Simulation summary

## O-deficient site (V_O) with added H close to the a-Al<sub>2</sub>O<sub>3</sub>/a-SiO<sub>2</sub> interface, 1.2 Å from interface 2 on the amorphous Al<sub>2</sub>O<sub>3</sub> side
hybrid DFT (HSE06) results
remark: one site in one model; not checked against measurements
binding energy (positive if bound) relative to a free H atom (charge +1 before and after): 4.08 eV
binding energy (positive if bound) relative to a free H atom (charge 0 before and after): 1.41 eV
binding energy (positive if bound) relative to a free H atom (charge -1 before and after): 3.20 eV
binding energy (positive if bound) relative to a free H atom (Fermi level at the CBM of amorphous Al2O3): 3.11 eV

## reaction AlH2(Me-amd)* → AlH(Me-amd)* + H* on Al-terminated NiAl(100), Me-amd: N,N'-dimethylacetamidinate
rev-vdW-DF2 results
remark: this method missed its lab check
activation barrier from the adsorbed reactant: 0.59 eV
energy of the transition state relative to the gas-phase reactant: -3.11 eV

## gas-phase dissociation Co(CO)2(NO)(NMe3)⁺ → Co(CO)2(NO) + NMe3⁺
ωB97M-V//ωB97X-D3(BJ) results
remark: not checked against measurements; spin-contaminated
dissociation energy at 0 K: 2.29 eV

## bcc tungsten, Pt–vacancy pair moving on the W sublattice, path: the lowest for long-range travel
RPBE results
migration barrier: 1.69 eV

## aqueous cleavage of the Si-Ge bond of SiH-Ge at a corner of a ten-atom cage cut from silicon and capped with H, as on a (111) face, with Si elsewhere (a cluster model of SiGe) by HF, 3 additional explicit H₂O, etchant at 1 mol L⁻¹, associative reaction path
r2SCAN-D4/SMD//B3LYP-D4 results
remark: this method missed its lab check; rough, as its top isn't a saddle; ωB97M-V's barriers for Ge and SiGe are far above those from measured etch rates
Gibbs energy barrier at 25 °C (largest rise from the reactants or any minimum reached first): 113.4 kJ/mol
log10 of the Eyring rate per bond in s⁻¹ (25 °C, 1 mol/L of etchant): -7.1

## a-In–Ga–Zn–O with cation ratio In:Ga:Zn = 2:3:1, Zn atom (bonded to 4 O; 3.83 Å from the defect) at an O vacancy holding one H (charge +1; as H on metal; the missing O was bonded to 1 In and 2 Ga; nearest metals Ga at 1.8 Å, In at 1.9 Å, Ga at 2.8 Å, Ga at 3.3 Å and Ga at 3.4 Å)
LAK on r2SCAN geometries results
remark: such values missed their lab check; a learned potential made the glass
quadrupole coupling C_Q of ⁶⁷Zn: 21.7 MHz

## a-In–Ga–Zn–O with cation ratio In:Ga:Zn = 3:1:1, O atom (bonded to 2 In and 1 Ga at 1.83 to 2.12 Å), quenched sample no. 5, free of defects
LAK on r2SCAN geometries results
remark: such values missed their lab check; a learned potential made the glass
quadrupole coupling C_Q of ¹⁷O: 2.74 MHz

## reconstructed amorphous InGaZnO<sub>4</sub> with OH, then OH replaced by Br at 5.2 per nm², recoil ejection of GaBr from the surface, kick along the outward normal to the group GaBr as a whole with ligands that it shared with its neighbours, which has 4 Ga-O and 1 Br-In bonds to the surface and whose Ga lies 2.33 Å below the highest atom, 1.16 nm² cell at 0 K, one trajectory after a recoil of 16.91 eV, the departing fragment being the kicked atoms with any ligands that hung on them, less any that have broken away
r2SCAN molecular dynamics results
remark: a learned potential made the glass
magnetic moment within the departing fragment's atomic spheres (at 98.8 fs): 0.00 μB
magnetic moment within the departing fragment's atomic spheres (at 119.8 fs): 0.00 μB
magnetic moment within the departing fragment's atomic spheres (at 143.8 fs): 0.00 μB
magnetic moment within the departing fragment's atomic spheres (at 170.14 fs): 0.00 μB
magnetic moment within the departing fragment's atomic spheres (at 206.33 fs): 0.00 μB
magnetic moment within the departing fragment's atomic spheres (at 258.88 fs): 0.00 μB